compound & space group & case & method & calculated minimum vertical band gap [eV] & experiment \\
\hline
InNbO4 & #119 & - & PBEsol0 & 4.505 & - \\
LaYCr2O6 & #146 & under 5 GPa pressure & GGA-PBE & 1.534 & - \\
Y2ScAlO6 & #187 & - & r²SCAN & 3.709 & - \\
ZnSnO2 & #99 & - & rVV10 & 1.827 & - \\
LiGeTaO5 & #15 & under uniaxial strain of +2.4% in the [010] direction, other dimensions fixed & HSE06@PBE & 5.756 & - \\
ordered InGa0.5Al0.5O3 & #187 & (0001)-plane biaxial strain: +2%, cell clamped out of plane & HSE & 3.200 & - \\
4H-SiC & P63mc & at 2 GPa & HSE & 4.430 & SiC (cubic, F-43m) at ambient pressure: smallest direct gap 6.0 eV (300 K) \\
HgInAlTe4 & #82 & - & HSE & 1.718 & - \\
Li2ZnNb2O7 & I4/mmm & - & r²SCAN+rVV10 & 1.882 & - \\
zinc-blende InP & - & +2.4% strain applied along the [001] axis & GW (G₀W₀@PBE) & 1.061 & unstrained InP (zinc blende, F-43m): band gap 1.34 eV (300 K) \\
CsLuSn2O6 & #38 & under 1.5 GPa pressure & revTPSS & 1.996 & - \\
ordered Hf0.5Zr0.5O2 & #115 & - & HSE06@PBE & 6.446 & - \\